Calculated properties

1. unsupported (1̄01) nanosheet comprising 8 cationic layers of m-Hf₀.₅Zr₀.₅O₂ (P21/c), ordering: alternating Hf/Zr planes, biaxial strain: -3%, adsorbates: none: r2SCAN+rVV10 (remark: not checked against measurements) avg. bond length of surface O (CN = 2) 2.01 angstrom, average Bader charge of 2-fold coordinated surface O -1.25 e, avg. bond length of surface O (CN = 3) 2.10 angstrom, average Bader charge of 3-fold coordinated surface O -1.32 e
2. unsupported (001) nanosheet comprising 6 cationic layers of m-HfO₂ (P21/c), clean film held at -3% biaxial lattice strain: r2SCAN+rVV10 (remark: not checked against measurements) avg. bond length of surface O (CN = 2) 2.00 angstrom, average Bader charge of 2-fold coordinated surface O -1.27 e, avg. bond length of surface O (CN = 3) 2.04 angstrom, average Bader charge of 3-fold coordinated surface O -1.27 e, avg. bond length of surface O (CN = 4) 2.21 angstrom, average Bader charge of 4-fold coordinated surface O -1.35 e
3. a free-standing (001) film of 6 cation layers cut from polar orthorhombic (Pca21) ZrO2, polar axis c, at -3% biaxial strain, with 1 × (OH⁻ added on the positive face and H⁺ added on the negative face) per 25 Å² cell: r2SCAN+rVV10 (remark: not checked against measurements) ⟨M–O⟩ bond length of 2-coordinated O at the negative polar (P⁻) termination 2.00 angstrom, average Bader charge of O bonded to 2 cations at the negative polar face -1.24 e, ⟨M–O⟩ bond length of 3-coordinated O at the negative polar (P⁻) termination 2.15 angstrom, average Bader charge of O bonded to 3 cations at the negative polar face -1.35 e, average cation–OH bond length for 2-fold coordinated OH on the negative polar surface 2.18 angstrom, mean net charge from Bader analysis of OH with 2 cation neighbours on the polarisation's negative face -0.69 e